DFT results

- Li4NbS8Sc2Ta in #12: GGA-PBE (remark: doubtful: the cell and its end members may not have kept one structure) alloy formation enthalpy from the P2/m parent compounds Li2ScTaS4 and Li2ScNbS4 -1.766 meV per atom